First-principles data

r2SCAN meta-GGA gives Cu$_{Ru}$ in fcc elemental ruthenium (on 1 of 27 sublattice sites) a density of electronic states g(E) within roughly 0.4 eV on either side of the Fermi level of 0.980 states/eV per atom.
WC gives NiCu5 in P-3m1 (remark: doubtful: it includes the strain energy of another functional's geometry) a formation energy of 0.01 eV per atom.